First-principles data

H-terminated Si(111) (one H per top-layer Si atom), F atom (in C5H3F6O2; bonded to C; one of 6 alike) of reacted hexafluoroacetylacetone (enol) (turned into C5H3F6O2 (with H from the slab, on Si)), areal coverage of 0.87 per square nanometer by HSE06 ΔSCF on r²SCAN+rVV10 geometries (remark: its lab check passed, but had no case like this; other products may be lower) => F 1s BE (vs. E_vac of the adsorbate-free surface, one-point calibration to experiment) 692.80 eV
amorphous SiO2 surface with Si-CH3 species at an areal density of 4.1 nm⁻², F atom (bonded to Si of the surface) of reacted XeF2 (split into Xe (with no bond to the surface), CH3F (with CH3 from the slab, with no bond to the surface) and F (on Si)), areal coverage of 0.69 per square nanometer by HSE06 ΔSCF on r²SCAN+rVV10 geometries (remark: its lab check passed, but had no case like this; one small patch, and a learned potential made the glass; other products may be lower) => F 1s BE (vs. E_vac of the adsorbate-free surface, one-point calibration to experiment) 691.53 eV
fluorinated (-111) face of monoclinic-phase HfO2 carrying 18.3 fluorine atoms per square nanometer, surface F atom (bonded to 2 Hf; 0.2 Å below the adsorbate-free surface's top heavy atom; one of 3 alike) beside intact adsorbed SiMe2(NMe2)2, areal coverage of 0.76 per square nanometer by PBEsol ΔSCF on r²SCAN+rVV10 geometries (remark: its lab check passed, but had no case like this; the surface is metastable, as it has a lower form; a bond of the surface opens) => F 1s BE (vs. E_vac of the adsorbate-free surface, one-point calibration to experiment) 692.65 eV
β-Si3N4(0001) (6.0 NH2/nm², 6.0 NH/nm²), F atom (in F5W; bonded to W; F-W 1.90 Å; one of 4 alike) of the adsorbed product of the step N-H* + WF6 → N-WF5* + HF, areal coverage of 0.67 per square nanometer by HSE06 ΔSCF on r²SCAN+rVV10 geometries (remark: its lab check passed, but had no case like this; the product may have lower forms) => F 1s BE (vs. E_vac of the adsorbate-free surface, one-point calibration to experiment) 688.35 eV
clean α-Al2O3(0001), F atom (bonded to Mo, and to Al of the surface; one of 2 alike) of intact adsorbed MoF6, areal coverage of 0.73 per square nanometer by HSE06 ΔSCF on r²SCAN+rVV10 geometries (remark: its lab check passed, but had no case like this; partly dissociated, with a bond stretched by over 18%; at best metastable, as a reacted form is lower; a bond of the surface opens) => F 1s BE (vs. E_vac of the adsorbate-free surface, one-point calibration to experiment) 691.01 eV